Sc3Fe2RuSi3 (Amm2, No. 38) by PBEsol => mean distance from Fe to its 4 nearest neighbours 2.434 Å